{"compound": "Ru (0001), bare", "system": "reaction Si(NCO)4 → Si(NCO)3* + NCO*, 1.01 nm² cell", "method": "r²SCAN+rVV10", "d_TS(Si–N) of the bond cleaved in the reaction [Å]": 2.09, "TS imaginary frequency (lower bound) [cm⁻¹]": 109, "ZPE contribution to the energy of the transition state measured from the separated reactants [eV]": -0.12}